Simulation summary

Formula	Space group	Method	Result
C17H18ClNO	P-1, No. 2	r2SCAN+rVV10	average partial charge on carbon by Bader partitioning 0.12 e; average partial charge on hydrogen by Bader partitioning 0.04 e; average partial charge on oxygen by Bader partitioning -1.23 e; average partial charge on nitrogen by Bader partitioning -1.35 e; average partial charge on chlorine by Bader partitioning -0.25 e
BaMgGeSe4	P21/m, No. 11	r2SCAN+rVV10	hole eff. mass (b direction) 0.35 m₀; effective hole mass parallel to a 2.4 m₀; effective mass of holes along c* 44 m₀